[MS2] Co4HfZrSi4 in Cmmm, Ge substituting for Si (site 1 of 2), 25% Ge: density of states N(E) averaged over approximately E_F ± 0.4 eV = 0.460 states/eV per atom
[PBE0@PBE] Al2S3 in R-3c, (0001) surface, 5.4 Å film: EA = 3.3 eV